DFT results

| Crystal | Symmetry | Case | Theory | Volume [Å³ per atom] |
|---|---|---|---|---|
| monoclinic YInGaAlN4 | Pm | - | PBEsol | 13.4 |
| monoclinic Sc2CuAgSe4 | Cm | at 6 GPa | r2SCAN | 20.3 |
| monoclinic TaWGe2Si2 | C2/m | - | PET-MAD-S 1.6 (machine-learned potential) | 14.7 |
| stannite Cu2ZnGeS4 | I-42m | - | MACE-MPA-0 (machine-learned potential) | 19.1 |